First-principles data

formula  space group  method  remark  net magnetic moment μ [μ_B/atom]
Y5BTe4  I4/m  r2SCAN+rVV10  -  0.00
Ni8Sn7V(BO3)16  R-3  r2SCAN+U  the magnetic order is undecided  0.01
Hf3ZrN  P2/m  r2SCAN+rVV10  -  0.00
LaY3O6  Ia-3  r2SCAN+rVV10  -  0.00
Rh2ZnB  Cmcm  r2SCAN meta-GGA  -  0.00
ordered Cd0.9375Zn0.0625O  Im-3m  HSE06 hybrid DFT  -  0.00
Bi3PdGe6O18  P1  r2SCAN meta-GGA  the magnetic order is undecided  0.04
Nb2Ni3Ga  P63/mmc  r2SCAN meta-GGA  -  0.44
KVSi2O6  C2/c  r2SCAN+U  -  0.20
AgBiTe2  R-3m  r2SCAN+rVV10  -  0.00
Hf2Cr2C3  C2/m  r2SCAN+rVV10  -  0.00
LaGaTe2  R-3m  r2SCAN+rVV10  -  0.00
Ru2Pt  I4/mmm  r2SCAN+rVV10  -  0.00
Zr2BN  R-3m  r2SCAN meta-GGA  -  0.00
BiIn7Se20  Cm  r2SCAN+rVV10  -  0.00
CaSb4Te7  P-3m1  vdW-DF3-opt2  -  0.00